Crystal & Symmetry & System & Theory & Modulus of rigidity [GPa] & Tensile modulus [GPa] & expt. \\
\hline
CrO(OH) & Pnma & - & r2SCAN & 91 & 225 & - \\
Zr2NiRh5B & I4mm & - & r2SCAN & 99 & 260 & - \\
double perovskite Ba2CdWO6 & - & - & r²SCAN+U & 61 & 159 & - \\
B1 Ir1 V1 & P$\bar{6}$2m & no spin & r2SCAN & 123 & 326 & - \\
Lu2CuCoO6 & P21/c & - & r2SCAN & 95 & 247 & - \\
Au2 Na1 & P6$_3$/mmc & - & r2SCAN & 24 & 67 & - \\
Gd1 H1 Se1 & P$\bar{6}$m2 & - & r2SCAN & 64 & 154 & - \\
Er2 Mg3 & I4/mmm & no spin & PBE & 24 & 62 & - \\
B3 Na2 O1 & I4/mmm & - & r²SCAN+rVV10 & 59 & 149 & - \\
Cu2 Y1 & Imma & - & PBE & 21.5 & 59 & - \\
NaCl-type indium(III) phosphide & - & - & r2SCAN & 42 & 109 & InP (F-43m): shear modulus 34 GPa; InP (zincblende, F-43m): Young's modulus 92 GPa (single crystal, 300 K, any direction within (111) plane, derived from measured elastic constants, ultrasound velocity) \\
Al1 Au1 Te2 & I$\bar{4}$2d & - & r²SCAN+rVV10 & 20 & 54 & - \\
As1 Bi1 Zr2 & P6$_3$/mmc & - & r2SCAN & 60 & 152 & - \\
In1 Ni1 Th1 & P$\bar{6}$2m & - & r2SCAN & 40 & 106 & - \\
Li2 Os1 Zn3 & P$\bar{3}$m1 & - & r2SCAN & 36 & 95 & - \\
gamma-titanium aluminide & - & - & r2SCAN & 78.8 & 194 & TiAl (γ, P4/mmm): shear modulus 75.7 GPa (298 K), Young's modulus 175 GPa \\
Ni1 O6 Pr2 Si1 & R$\bar{3}$ & - & r2SCAN & 92 & 238 & - \\
Li3AlN2 & Pn-3m & - & r2SCAN & 128 & 291 & - \\
Be1 Li1 N1 & P2$_1$/c & - & r2SCAN & 71 & 171 & - \\
TiRhP & Pnma & no spin & r2SCAN & 110 & 283 & - \\
As2 Be2 O7 & Pm & - & r²SCAN+rVV10 & 64 & 165 & - \\
NaScGe2O6 pyroxene & - & - & r2SCAN & 49 & 122 & - \\
AlB2-type calcium diboride & - & - & PBE & 105 & 245 & - \\
LuCr2Si2 & I4/mmm & - & r2SCAN & 67 & 166 & - \\